Formula & Space group & Case & Functional & Magnetization M [μB per atom] \\
\hline
WRhBaO$_6$ & No. 149 & - & optPBE-vdW & 0.11 \\
Mn$_4$PtFe$_4$ & No. 139 & - & PBEsol & 0.41 \\
Fe6GaTl & P4/mmm & +0.75% biaxial strain in the (001) plane & HSE06 & 2.07 \\
MnCoFe2 & P4/mmm & +0.75% uniaxial strain along [001] & rSCAN & 1.97 \\